{"formula": "AgAuTiMg (110)", "sg": "F-43m", "case": "4.6 Å film", "xc": "DFT-PBEsol", "work function Φ [eV]": 4.2}